Calculated properties

According to hybrid DFT (HSE06), a substitutional copper impurity at the lanthanum site (Cu(La)) in hexagonal La2O3 (space group P-3m1, #164) (charge +1, spin 1/2, about C1 symmetry, nucleus: La with 7 O at 2.33 to 2.81 Å, 2.81 Å from the atom with the most spin) (remark: a lower, rearranged state exists; the isotropic part lacks core polarization) has a smallest-magnitude principal value of the HFC tensor A(¹³⁹La) of -10.9 MHz, an intermediate-magnitude principal value of the HFC tensor A(¹³⁹La) of -12.3 MHz and an eigenvalue of the ¹³⁹La hyperfine interaction tensor with the largest absolute value of -14.2 MHz. At the hybrid DFT (HSE06) level, the lanthanum-vacancy pair (La(Zr)–Vac(O)) in ZrSiO4 (space group I41/amd, #141) (charge +2, spin 1/2, about C1 symmetry, nucleus: La with 7 O at 2.28 to 2.44 Å, part of the defect, 4.85 Å from the atom with the most spin) (remark: the defect's images may have set the spin's place; the isotropic part lacks core polarization) shows a smallest-magnitude principal value of the HFC tensor A(¹³⁹La) of 4.92 MHz, an intermediate-magnitude principal value of the HFC tensor A(¹³⁹La) of 5.06 MHz and an eigenvalue of the ¹³⁹La hyperfine interaction tensor with the largest absolute value of 28.5 MHz. According to hybrid DFT (HSE06), La on Zr's site next to a vacancy of O in monoclinic ZrO2 (space group P21/c) (charge +2, spin 1/2, on the O site with 3 Zr at a mean 2.09 Å, about C1 symmetry, nucleus: La with 7 O at 2.24 to 3.00 Å, part of the defect, 3.29 Å from the atom with the most spin) (remark: the isotropic part lacks core polarization) has a smallest-magnitude principal value of the HFC tensor A(¹³⁹La) of -5.56 MHz, an intermediate-magnitude principal value of the HFC tensor A(¹³⁹La) of -6.94 MHz and an eigenvalue of the ¹³⁹La hyperfine interaction tensor with the largest absolute value of -7.99 MHz.